- amorphous InGaZnO4 of low density (5.24 g/cm³), Ga atom (bonded to 4 O; 2.79 Å from the defect) at an O vacancy holding one H (charge -1; as H on metal; the missing O was bonded to 2 In and 2 Zn; nearest metals In at 1.7 Å, Zn at 1.8 Å, In at 2.1 Å, Zn at 2.3 Å and Ga at 3.4 Å): HSE06 on r2SCAN geometries (remark: such values missed their lab check; a learned potential made the glass; it may ionize in a larger cell; metals trap two of the electrons, and in HSE06 such forms are almost never as stable as charge +1) quadrupole coupling C_Q of ⁷¹Ga 15.8 MHz